Computed values

## tetragonal ScZrGe (space group P4/nmm, No. 129)
LDA results
calculated energy band gap: 0.00 eV